First-principles data

* FeNiIr2 (P4/mmm, No. 123): DFT (r2SCAN) nearest-neighbour bond length d(Fe–Ir) 2.60 Å, nearest-neighbour bond length d(Ni–Ir) 2.60 Å
* Ta3GeB2 (P63/mmc, No. 194): DFT (r2SCAN) nearest-neighbour bond length d(Ta–B) 2.23 Å, nearest-neighbour bond length d(Ta–Ge) 2.72 Å
* Ba2ZnBi2 (Cmc21, No. 36): r²SCAN+rVV10 nearest-neighbour bond length d(Zn–Bi) 2.87 Å, nearest-neighbour bond length d(Ba–Bi) 3.41 Å
* Sr2Au6Si (Fm-3m, No. 225): DFT (r2SCAN) nearest-neighbour bond length d(Au–Si) 2.51 Å, nearest-neighbour bond length d(Sr–Au) 3.26 Å
* Li6SeBr2Cl2 (C2/m, No. 12): DFT (r2SCAN) nearest-neighbour bond length d(Li–Cl) 2.34 Å, nearest-neighbour bond length d(Li–Se) 2.47 Å, nearest-neighbour bond length d(Li–Br) 2.63 Å
* Ti3Mn4Ga (P4/mmm): DFT (r2SCAN) nearest-neighbour bond length d(Mn–Ga) 2.64 Å, nearest-neighbour bond length d(Ti–Mn) 2.66 Å
* SrAg2FeF8 (P2/m): r²SCAN+U nearest-neighbour bond length d(Fe–F) 1.95 Å, nearest-neighbour bond length d(Ag–F) 2.25 Å, nearest-neighbour bond length d(Sr–F) 2.43 Å
* Tl2VBr4F2 (I4/mmm): r²SCAN+U+rVV10 nearest-neighbour bond length d(V–F) 1.76 Å, nearest-neighbour bond length d(V–Br) 2.53 Å, nearest-neighbour bond length d(Tl–Br) 3.38 Å